Calculated properties

compound	symmetry	system	theory	remark	result	expt.
AlCdLiMg2S5	C2	-	r2SCAN+rVV10	-	energy of formation -1.41 eV per atom	-
GaMo3Si5	C2	(201) slab	r²SCAN	-	surface energy 2.07 J/m²	-
Pb2ZnSi2O7	P-421m	-	r²SCAN	-	density 6.31 g/cm³; energy above competing phases 1 meV/atom; cohesive energy 5.28 eV/atom	-
AlCu3Se5Si	Cc	-	HSE	-	energy of formation -0.55 eV per atom	-
FeNiO6Ti2	P1	-	r2SCAN+U	-	net moment 0.00 μB per atom	-
wurtzite-derived N3SbZn2	Cmc2_1	(100) slab	the study of adsorption in HSE06+D4 (starting from r2SCAN+rVV10's structures)	-	adsorption energy of O by HSE06+D4 2.64 eV; adsorption energy of S by HSE06+D4 0.10 eV; adsorption energy of O less that of S by HSE06+D4 2.54 eV	-
Bi2MgO6	P-31m	-	HSE	-	theoretical band gap 1.87 eV	Bi2MgO6 (P42/mnm): optical gap = 1.61 eV (diffuse reflectance)
CsMgTaO4	I-4	Al on Mg's site	r2SCAN, against HSE06's band edges	-	defect's donor level, below the conduction-band bottom 0.96 eV; defect's deepest level, from the nearer band edge 0.96 eV	-
O8Sn3Zr	P2_12_12	-	a learned potential, on slabs that it relaxed and DFT didn't	-	mean surface energy of the equilibrium shape, from slabs that a learned potential relaxed and DFT didn't 1.70 J/m²; share of the equilibrium shape on its main form of face, from slabs that a learned potential relaxed and DFT didn't 48 %; flatness of the equilibrium shape, from slabs that a learned potential relaxed and DFT didn't 1.12; elongation of the equilibrium shape, from slabs that a learned potential relaxed and DFT didn't 1.01; sphericity of the equilibrium shape, from slabs that a learned potential relaxed and DFT didn't 0.94	-
Cu2RhSiS4	I-42m	-	HSE	-	theoretical band gap 0.95 eV	-
Ti5C4Bi	R-3m	-	r²SCAN	the magnetic order is undecided	largest atomic moment 0.28 μB; magnetisation 0.00 T; size of the spin polarisation at Fermi level 0.00 %; lead of parallel spins over the best other order -1.6 meV per magnetic atom	-
NiAs-type TeV	P6_3/mmc	-	r2SCAN+rVV10	-	density 6.58 g/cm³; energy above competing phases -61 meV/atom; cohesive energy 4.35 eV/atom	-
InNO4	Aem2	-	rev-vdW-DF2	-	density 3.83 g/cm³; energy above competing phases 28 meV/atom	-
BeCo2Ti	Fm-3m	-	r²SCAN	-	net moment 0.00 μB per atom	-
ordered In0.5Ga0.5S	C2/c	-	HSE	-	theoretical band gap 1.98 eV	-
In4SnSe2S6	Pmma	-	r2SCAN+rVV10	-	shear modulus 23 GPa; Young's modulus 59 GPa	-
CoNi2	Immm	-	r²SCAN	-	largest atomic moment 2.03 μB; magnetisation 1.20 T; size of the spin polarisation at Fermi level 64 %; lead of parallel spins over the best other order 91 meV per magnetic atom	-
AsCoO4	P3_121	-	r2SCAN+U	-	volume 14.4 Å³ per atom	-
GeHf9Si4	I4/mcm	-	r²SCAN	-	volume 18.6 Å³ per atom	-
RhSb	Pnma	interstitial H	r²SCAN	-	binding energy of one added H atom -0.98 eV; volume that one added H atom takes up 5.0 Å³; change of the cell's net moment with one H atom added 0.00 μB	-
CdAl3PbAs5	P1	(11-3) surface	r²SCAN	-	surface energy 0.74 J/m²	-
Au5Cu2Ni	Pbam	-	r²SCAN	-	energy of formation 0.00 eV per atom	-
CuGeAsTe	P-3m1	-	r2SCAN+rVV10	-	density 5.89 g/cm³; energy above competing phases 120 meV/atom; cohesive energy 3.41 eV/atom; states at Fermi level 0.38 per eV per atom	-
Ba4PoS3	C2/m	-	r2SCAN+rVV10	-	energy of formation -2.26 eV per atom	-
Co4Fe3Pd9V2	P4/mmm	-	r²SCAN	-	volume 13.3 Å³ per atom	-
N3TaTh	R3c	(01-12) slab	r²SCAN	-	surface energy 1.71 J/m²	-
Ba3NiO9Ru2	P6_3/mmc	-	HSE	-	theoretical least direct gap 2.49 eV	-
1T-PtS2	-	-	r2SCAN+rVV10	-	net moment 0.00 μB per atom	-
B15BeMg3Y	Pm	-	r²SCAN	-	net moment 0.00 μB per atom	-
Mo14O76TeV14	P1	-	r2SCAN+rVV10	the magnetic order is undecided	largest atomic moment 0.65 μB; magnetisation 0.05 T	-
InMg4PTe4	Cmc2_1	face: (1 1 0)	a search for surface states (r2SCAN)	-	theoretical part of the gap that surface states fill 0.00 eV; theoretical reach of filled surface states into the gap 0.00 eV; theoretical reach of empty surface states into the gap 0.00 eV	-
CsLaO6ThTi	P4/nmm	-	r²SCAN	-	volume 16.0 Å³ per atom	-